At the r2SCAN meta-GGA level, dissolved Pd in RhAl [Pm-3m] (rich limits set by the pure elements or spontaneous vacancies, ignoring other compounds) (remark: this method missed its lab check; may not be converged with the cell's size; this route is in doubt) shows a Q (V_Al mechanism, equilibrium, Rh-rich, from the most stable site) of 3.32 eV and an equilibrium activation energy Q for diffusion via Al vacancies in the Al-rich limit, measured from its lowest-energy site of 7.91 eV.